compound	space group	case	method	remark	density of states within about 0.2 eV of the Fermi level [states/eV per atom]
InNiY2(110)	P4/mmm	9.6 Å thick film	LDA	doubtful	0.657